Compound  Case  Functional  Remark  Initial-state Ga 1s binding-energy shift (relative to its element's mean in the defect-free film) [eV]  Initial-state Ga 1s binding-energy shift (relative to the same atom without the defect) [eV]
a-InGaO (In:Ga = 1:5)  Ga atom (bonded to 4 O; to 5 O without the defect; 3.85 Å from the defect) at an O vacancy holding one H (charge -1; as H on metal; the missing O was bonded to 3 Ga; nearest metals Ga at 2.0 Å, Ga at 2.2 Å, Ga at 2.2 Å, Ga at 3.4 Å and In at 3.5 Å)  DFT-r2SCAN  not checked against measurements; a learned potential made the glass; it may ionize in a larger cell; metals trap two of the electrons, and in HSE06 such forms are almost never as stable as charge +1; without the cell's charged background, about 0.2 eV higher per unit of positive charge; with the core hole its sign may differ  0.34  0.17
amorphous phase of In-Ga-Zn-O with 1:2:1 cation stoichiometry  Ga atom (bonded to 4 O; 2.77 Å from the defect) at interstitial H (charge +1; as a hydroxyl; nearest metals Zn at 2.2 Å, Zn at 2.6 Å, Ga at 2.7 Å, Ga at 2.8 Å and In at 2.9 Å)  DFT-r2SCAN  not checked against measurements; a learned potential made the glass; without the cell's charged background, about 0.2 eV higher per unit of positive charge; with the core hole its sign may differ  0.41  0.19